Simulation summary

Within DD-r²SCANH, Na2ZnSiSe4 [I-42m] (at the lattice parameters of Na2CdSiSe4) is found to have a calculated electronic band gap of 2.41 eV. cubic perovskite SrNbO3 [Pm-3m] was studied in TM, where its calculated electronic band gap equals 0.00 eV. the hafnium iridium antimonide HfIrSb [P-42m] was studied in HSE12s, where its calculated electronic band gap equals 0.00 eV. Within DFT-HSE06, Ba4Zn6TlGaSn8 [I-42m] is found to have a calculated electronic band gap of 0.00 eV.